Simulation summary

trigonal Au3Cu8Sc [P3m1, No. 156] | r2SCAN | states at the Fermi level 0.34 per eV per atom
triclinic C8H16N2O3 [P-1, No. 2] | r²SCAN+rVV10 | hole mass (at 2° from [1−1−1]) 4.1 m_e | hole mass (at 16° from [11−1]) 25 m_e